crystal; symmetry; case; functional; remark; ΔE_sub [eV]
Ba2RuFeO6; Fm-3m; N substituting for O, 1 in 24; GGA-PBEsol; "not the ground state; doubtful"; 2.78
Hf4NiSi; P4/mcc; Al substituting for Ni, 1 in 4; HSE06 hybrid DFT; doubtful: it includes the strain energy of another functional's geometry; 0.15